Calculated properties

r²SCAN+rVV10 run on amorphous Ta2O5 with 4.7 OH per nm², reaction O-H* + Ti(OiPr)4 → O-Ti(OiPr)3* + iPrOH (first ligand exchange), 1.27 nm² cell (remark: one patch of a glass that a learned potential made) finished: d(H–O) at the TS (bond formed) = 1.24 Å, d(Ti–O) at the TS (bond formed) = 2.09 Å, TS bond length of the O–H bond that is cleaved = 1.18 Å, TS bond length of the Ti–O bond that is cleaved = 1.97 Å, lower bound on the size of the imaginary frequency along the reaction coordinate at the TS = 976 1/cm